trisilicon tetranitride in P31c, No. 159, α-Si<sub>3</sub>N<sub>4</sub> prototype, [0001] tension, other five stress components relaxed by r2SCAN meta-GGA => bond distance r_Si–N (bond with the largest elongation, ε<sub>tensile</sub> = 0%) 1.737 Å, bond distance r_Si–N (bond with the largest elongation, ε<sub>tensile</sub> = 1%) 1.743 Å, bond distance r_Si–N (bond with the largest elongation, ε<sub>tensile</sub> = 2.5%) 1.752 Å, bond distance r_Si–N (bond with the largest elongation, ε<sub>tensile</sub> = 5%) 1.769 Å, bond distance r_Si–N (bond with the largest elongation, ε<sub>tensile</sub> = 7.5%) 1.788 Å, bond distance r_Si–N (bond with the largest elongation, ε<sub>tensile</sub> = 10%) 1.809 Å